Computed values

m-hafnium dioxide, vacancy-vacancy pair (v_O–v_O), charge +1, spin 1/2, on the O site with 4 Hf at a mean 2.20 Å and the O site with 3 Hf at a mean 2.08 Å, about C1 symmetry, nucleus: Hf with 5 O at 2.02 to 2.16 Å, 4.06 Å from the atom with the most spin by PBEsol on HSE06 geometries (remark: hardly checked against measurements for such a metal; the orbital term is left out, and may be large; the isotropic part lacks core polarization) -> ¹⁷⁷Hf isotropic hyperfine parameter a_iso 59.0 MHz, ¹⁷⁷Hf anisotropic hyperfine parameter b (A∥ = a + 2b) 6.95 MHz